Computed values

compound  case  functional  remark  result
AlCl3 on pristine cubic (bixbyite) In2O3(111)  coverage 0.56 per nm², intact  r²SCAN+rVV10 in VASP  not checked against measurements; counts from the monomer, though the vapour can be largely dimers  E_slab+ads − E_slab − E_ads,free -3.36 eV
cyclo[CH(CH2CH3)CH2CH2CH2CH2]/RuAl(100) adsorption system (Al-terminated surface)  -  RPBE//rev-vdW-DF2  the same calculation in rev-vdW-DF2 missed its lab check  chemisorption or physisorption energy (negative if bound) 0.22 eV; ΔE_form (ref. CH4(g) and H2(g)) 5.89 eV